Crystal	Space group	System	Method	Remark	Net magnetic moment [μB per atom]
hexagonal Pd3Co3GeSi2	P-6	-	PBE	-	0.2
CaCr2SiO6	C2	-	r2SCAN	-	0.6
trigonal NiIrCo	P3m1	+3% shear deformation between [0001] and [11-20]	PBEsol	doubtful	0.0
orthorhombic ZrCr4In8	Fmm2	-	PBE	-	0.0
Ru2CoSn	Fm-3m	-	PBE	-	0.7
rhombohedral Rb2VTe3O12	R-3m	-	r2SCAN	-	0.1
orthorhombic Sn5ZrMn4O15	Cmm2	-	PBE+U	-	0.6
orthorhombic MnFePt2	Pmmm	-	r2SCAN	-	0.0